trigonal ordered W0.5Mo0.5STe0.5Se0.5 in P3m1, (1+1) SL by HSE06 hybrid DFT => calculated band gap 0.88 eV